DFT results

Nb4AsP3 [C2] | DFT-LDA | formation energy -1.03 eV/atom